DFT results

Compound, Symmetry, Case, Functional, Remark, Isotropic ¹⁷⁷Hf hyperfine coupling a [MHz], Axial ¹⁷⁷Hf hyperfine coupling b (A∥ = a + 2b) [MHz]
monoclinic HfO2, P21/c, "Ca on Hf's site next to W on Hf's site, charge -2, spin 1, about C1 symmetry, nucleus: Hf with 7 O at 2.05 to 2.23 Å, 3.41 Å from the atom with the most spin", r2SCAN on HSE06 geometries, hardly checked against measurements for such a metal; the isotropic part lacks core polarization, 4.71, 0.13